gaseous SH(OiPr), name: hydrido(isopropoxo)sulfur / ωB97M-V//ωB97X-D3(BJ) (remark: the ion is at best metastable) / change in the cation's energy on relaxing from the neutral's geometry -0.82 eV
a-InGaZnO<sub>4</sub>, O atom (neighbours Ga at 1.83 Å (which has 4 O), Zn at 1.90 Å (4 O), In at 2.17 Å (5 O)), defect-free, quenched sample 4, 1 eV broadening, energy scale calibrated to ZnO's measured peak / r²SCAN with half a core hole (remark: not checked against measurements; a learned potential made the glass) / peak cross-section of the O K-edge absorption (1st of 3 peaks) 1.06 Mb / peak cross-section of the O K-edge absorption (2nd of 3 peaks) 1.22 Mb / peak cross-section of the O K-edge absorption (3rd of 3 peaks) 0.41 Mb
otherwise H-saturated Ge(001)(2×1), reaction PH3(g) → PH2* + H* (dissociative adsorption) at the two atoms of one dimer (bare Ge and bare Ge), 2.56 nm² cell / rev-vdW-DF2//r²SCAN+rVV10 (remark: r2SCAN+rVV10 missed its lab check on barriers) / activation barrier (from the adsorbed state) 0.83 eV / transition-state energy (relative to the separated reactants) 0.02 eV / reverse barrier 1.36 eV
Σ51 (551)[1-10] symmetric tilt grain boundary in fluorite CoSi2 / DFT (PBEsol) (remark: not checked against measurements; may include another fault beside the boundary; a lower structure may exist; may depend on the cell's size) / grain boundary energy 0.946 J/m²
gas-phase dissociative electron attachment e⁻ + GaMe(SiMe3) → GaMe + SiMe3⁻ / r²SCAN-D4//ωB97X-D3(BJ) (remark: not checked against measurements) / thermochemical threshold energy at 0 K 0.62 eV
monoclinic zirconium dioxide, C substituting for O neighboring Cl substituting for O, charge -1, on the O site with 4 Zr at 2.15 to 2.27 Å and the O site with 3 Zr at 2.05 to 2.16 Å / r2SCAN meta-GGA / Bader charge of O (one atom 4.0 Å from the defect's centre) -1.35 e / Bader charge of O (one atom 5.2 Å from the defect's centre) -1.30 e / Bader charge of Zr (one atom 5.6 Å from the defect's centre) 2.65 e
reaction MoCl(CO)<sub>4</sub>(g) + e⁻ → MoCl(CO)<sub>3</sub>(g) + CO⁺(g) + 2e⁻ / B2GP-PLYP-D3(BJ)//ωB97X-D3(BJ) (remark: not checked against measurements) / thermochemical threshold energy at 0 K 15.11 eV
amorphous SiO2 with 4.1 OH per nm², reaction O-H* + Ru(acac)2(CO)2 → O-Ru(acac)(CO)2* + Hacac (Ru(acac)2(CO)2 = bis(acetylacetonato)dicarbonylruthenium) at a full inhibitor layer of bis(dimethylamino)dimethylsilane (bound by SiMe2(NMe2)2 + H* → SiC4H12N* + C2H7N; 2.1 per nm²), 1.45 nm² cell, gas at 10 Pa / transition-state theory on optB88-vdW//r²SCAN+rVV10 (remark: not checked against measurements; a structure isn't fully relaxed; from a constrained structure, not a true saddle; one patch of a glass that a learned potential made; the slab has a lower form; the top may be a constrained point on the way into the layer; with estimated vibrations) / log10 of the net rate per site in s⁻¹, ignoring competing reactions (150 °C) -20.0 / log10 of the net rate per site in s⁻¹, ignoring competing reactions (250 °C) -16.9 / log10 of the net rate per site in s⁻¹, ignoring competing reactions (350 °C) -14.8
wurtzite AlN co-doped with Mg (16.7% of cation sites) and Ti (16.7% of cation sites), (0001) film at +3% biaxial strain, one quasi-random Al32Mg8Ti8N48 cell / r²SCAN+rVV10 / effective coordination number of Al 3.9 / mean bond length of Al 1.915 Å / effective coordination number of Mg 4.0 / mean bond length of Mg 2.081 Å / effective coordination number of Ti 3.9 / mean bond length of Ti 1.940 Å
bare Ru(0001) slab, Cl atom (in Cl2Si; bonded to Si, and to Ru of the surface) of reacted Si2Cl6 (split into ClSi (on Ru), 3 × Cl (on Ru) and Cl2Si (on Ru)), coverage 0.99 per nm² / PBEsol ΔSCF on r²SCAN+rVV10 geometries (remark: its lab check passed, but had no case like this; other products may be lower) / core-level Cl 2p3/2 binding energy (from the Fermi level, calibrated to one measured line) 199.08 eV
wurtzite AlN (P63mc), B on N's site, with the pure elements as reservoirs / rev-vdW-DF2 with HSE06 band edges (remark: not checked against measurements) / formation energy with Fermi level in mid gap 7.33 eV / most stable charge with Fermi level in mid gap 0.00 e
amorphous HfO2 with 6.7 OH per nm², reaction Hf(NEtMe)4 → HfC12H32N4(H)* (in which the surface's O-H bond parts, with what it took from the surface in brackets; Hf(NEtMe)4 = tetrakis(ethylmethylamido)hafnium) at a full inhibitor layer of acetylacetone (enol) (bound by Hacac + OH* → C5H7O2* + H2O; 3.3 per nm²), less one molecule per cell,, 1.19 nm² cell / rev-vdW-DF2//r²SCAN+rVV10 (remark: not checked against measurements; one patch of a glass that a learned potential made) / transition-state energy (relative to the separated reactants) 0.33 eV / shift of the transition-state energy by the inhibitor (inhibited less uninhibited surface, each at its best site) 1.56 eV
reaction Co(acac)3* → Co(CH3C(O)CHC(CH2)O)(acac)2* + H* on Al/Co-terminated CoAl(110), acac: acetylacetonate / rev-vdW-DF2 (remark: this method puts whole depositions too far uphill; close to its periodic image, so may depend on the cell's size) / reaction energy (each species adsorbed separately) -1.27 eV
Mo(110) (clean surface), reaction MoOCl4 → MoOCl3* + Cl* at a full inhibitor layer of acetylacetone (enol) (bound by Hacac → C5H7O2* + ½ H2; 3.3 per nm²), 1.54 nm² cell / r²SCAN+rVV10 (remark: not checked against measurements; an unconfirmed saddle) / transition-state energy (relative to the separated reactants) -1.04 eV
isolated system of one neutral silver atom and one neutral bismuth atom, lowest electronic state found, relative to the separate atoms / scalar-relativistic r²SCAN (remark: not checked against measurements; lacks spin-orbit coupling, which matters here) / interaction energy (1.2 Å apart) 142.2 eV / interaction energy (1.3 Å apart) 92.09 eV / interaction energy (1.4 Å apart) 59.49 eV / interaction energy (1.5 Å apart) 38.06 eV / interaction energy (1.6 Å apart) 24.12 eV / interaction energy (1.8 Å apart) 9.027 eV
the reaction MoF3* → MoF2* + F* on Si-terminated Mo5Si3(110) / harmonic transition-state theory on r²SCAN+rVV10//rev-vdW-DF2 (remark: the same calculation in rev-vdW-DF2 missed its lab check on barriers) / log10 of the forward rate constant in s⁻¹ (200 °C) 11.1 / log10 of the forward rate constant in s⁻¹ (300 °C) 11.4 / log10 of the forward rate constant in s⁻¹ (400 °C) 11.7 / log10 of the backward rate constant in s⁻¹ (300 °C, per site at unit coverages) 7.9